| Compound | Space group | experiment | Theory | Result |
|---|---|---|---|---|
| NiFe2(PO4)2 | P21/c | - | r²SCAN+U | Curie–Weiss temperature -57 K |
| TlCrMo2O8 | P-3m1 | - | r²SCAN+U | in-plane electron effective mass m*ab 1.5 m0; electron effective mass along [001] 22 m0 |
| Pd6GeBi | P4/mmm | - | r²SCAN | CIE L* 85; redness (a*) 0.00; b* 1; CIELAB chroma C* 1 |
| lead(II) sulfide | Cmcm | PbS (Fm-3m): refractive index = 4.1; PbS (galena, Fm-3m): refractive index = 4.3 (single crystal, absorbing crystal) | r²SCAN+rVV10 shifted to the HSE06 gap | refractive index n along [100] at λ = 589 nm 4.56; index of refraction for b-polarized light (589 nm) 3.76; index of refraction along c at a wavelength of 589 nm 4.67 |